Calculated properties

| compound | system | functional | remark | result |
|---|---|---|---|---|
| gas-phase reaction HN(CH3)2 → CH3NCH2 + H2 | - | rev-vdW-DF2//PBE0-D3(BJ) | not checked against measurements | ΔHr(T = 298 K) 86.8 kJ/mol |
| gas-phase dissociative ionization e⁻ + HfCl3(OEt) → HfCl3 + OEt⁺ (rearranged) + 2 e⁻ | - | B2GP-PLYP-D3(BJ)//ωB97X-D3(BJ) | not checked against measurements | minimum energy thermochemically required for the reaction at 0 K 11.78 eV |
| amorphous In-Ga mixed oxide with a molar In-to-Ga ratio of 2:1 | In atom (bonded to 6 O at 2.06 to 2.57 Å), pristine, quenched model 1 | LAK on r²SCAN geometries | such values missed their lab check, which had only other elements; a learned potential made the glass | ¹¹⁵In NMR quadrupolar coupling parameter C_Q 225 MHz |
| intermediate in the gas-phase exchange of ligands between WF6 and AlH3 to give WHF5 and AlH2F | singlet state, old and new bonds both present | ωB97X-D3(BJ) | - | distance between the W and F atoms whose bond is broken in the reaction 2.15 Å; Mayer bond index of the W-F bond that the reaction cleaves 0.40; distance between the Al and H atoms whose bond is broken in the reaction 1.77 Å; Mayer bond index of the Al-H bond that the reaction cleaves 0.31; r(W–H) for the bond made in the reaction 1.81 Å; Mayer bond order of the new W–H bond made by the reaction 0.61 |